Calculations on Y2GaP (Cmcm, orthorhombic) with r²SCAN yield a D_calc of 4.90 g/cm^3, an E_compound − E_competing phases of 12 meV/atom, an E_coh per atom of 4.92 eV/atom and a Fermi-level density of states of 0.41 per eV per atom.
Calculations on HgIn4Te2Se (P2/m, monoclinic) with r²SCAN+rVV10 yield a D_calc of 7.46 g/cm^3, an E_compound − E_competing phases of 48 meV/atom, an E_coh per atom of 2.72 eV/atom and a Fermi-level density of states of 0.37 per eV per atom.
Calculations on LaCu (Pnma) with r²SCAN+rVV10 yield a D_calc of 6.98 g/cm^3, an E_compound − E_competing phases of -7 meV/atom, an E_coh per atom of 4.33 eV/atom and a Fermi-level density of states of 0.61 per eV per atom.
With r²SCAN, we obtain for BeGeAs2 (I-42d, tetragonal) a D_calc of 4.86 g/cm^3, an E_compound − E_competing phases of -66 meV/atom and an E_coh per atom of 3.60 eV/atom.
With r²SCAN, we obtain for A-site-ordered perovskite Cu3Mn4ThO12 a D_calc of 7.02 g/cm^3, an E_compound − E_competing phases of 9 meV/atom, an E_coh per atom of 5.23 eV/atom and a Fermi-level density of states of 0.21 per eV per atom.
With r²SCAN+rVV10, we obtain for RbPdCd3 (Imma) a D_calc of 6.24 g/cm^3, an E_compound − E_competing phases of 72 meV/atom, an E_coh per atom of 2.02 eV/atom and a Fermi-level density of states of 0.40 per eV per atom.
Calculations on V4W3Al (R3m) with r²SCAN yield a D_calc of 11.20 g/cm^3, an E_compound − E_competing phases of 61 meV/atom, an E_coh per atom of 5.90 eV/atom and a Fermi-level density of states of 0.74 per eV per atom.
With r²SCAN, we obtain for BaRh3Pb2 (P6/mmm) a D_calc of 10.71 g/cm^3, an E_compound − E_competing phases of 46 meV/atom, an E_coh per atom of 4.31 eV/atom and a Fermi-level density of states of 0.38 per eV per atom.
With r²SCAN+rVV10, we obtain for RbTlS4 (P1, triclinic) a D_calc of 4.07 g/cm^3, an E_compound − E_competing phases of 33 meV/atom and an E_coh per atom of 3.09 eV/atom.
With r²SCAN, we obtain for Mg4Zn11BeS16 (I-42m) a D_calc of 3.48 g/cm^3, an E_compound − E_competing phases of 25 meV/atom and an E_coh per atom of 3.45 eV/atom.
Calculations on MoGa2 (Fddd, orthorhombic) with r²SCAN yield a D_calc of 8.61 g/cm^3, an E_compound − E_competing phases of 84 meV/atom, an E_coh per atom of 3.87 eV/atom and a Fermi-level density of states of 0.41 per eV per atom.
With r²SCAN+U, we obtain for CuNiO2 (C2/m) a D_calc of 6.65 g/cm^3 and an E_compound − E_competing phases of 31 meV/atom.